1. orthorhombic Ca₂NiPtGa in #44, external pressure of 6 GPa: PBEsol D(E) averaged from about 0.2 eV below to about 0.2 eV above EF 0.507 states/eV per atom
2. rhombohedral RbMg₂BO₃Br₂ in #155: SevenNet-l3i5 (machine-learned potential) bulk elastic modulus 21 GPa
3. orthorhombic Mg₂ZnCdSn₂O₈ in #44: PBE0 computed energy gap 4.2 eV
4. tetragonal Sr₂LuAgF₈ in #139: PBEsol (remark: doubtful) hole conductivity effective mass (directional harmonic mean) 6.999 m_0
5. orthorhombic Nb₃In in #65: LDA (remark: doubtful: it includes the strain energy of another functional's geometry) ΔE (vs. P4/mmm phase) 68.71 meV/atom
6. trigonal RuCuNiAl₃ in #156: PBEsol (remark: without LO-TO splitting) ω_max(Γ) 348 cm^-1
7. cubic MgZrIrTl in #216: r2SCAN+rVV10 hole conductivity effective mass (directional harmonic mean) 0.476 m_0
8. BaIn2AgZn in I4mm: optB88-vdW formation energy per atom -0.4 eV atom⁻¹
9. BaMgAsBr in P4/nmm: PET-MAD-S 1.6 (machine-learned potential) elastic stiffness constant C44 13.64 GPa, νH 0.273, longitudinal sound speed in the polycrystalline material 3.547 km s⁻¹, shear sound speed (polycrystalline) 1.983 km s⁻¹, ΘD (elastic) 212.3 K
10. hexagonal La₂Pd₂SiAs in #187, external pressure of 2 GPa: r2SCAN atomic volume 22 Å^3/atom
11. tetragonal CaNbO₃ in #140: MACE-MPA-0 (machine-learned potential) atomic volume 13 Å^3/atom
12. orthorhombic Zn₂Cl₃Br in #25: TPSSh computed energy gap 4.1 eV
13. tetragonal Mg₂IrPtCu₄ in #139: PBEsol bulk elastic modulus 156 GPa
14. trigonal EuInAlGe₂ in #156: r2SCAN (remark: doubtful) D(E) averaged from about 0.2 eV below to about 0.2 eV above EF 0.510 states/eV per atom
15. monoclinic Hg₂Br₃I in #8: rVV10 bulk elastic modulus 14 GPa
16. Y6WO12 in R-3, +1.2% uniaxial strain along [0001]: PBEsol computed energy gap 3.1 eV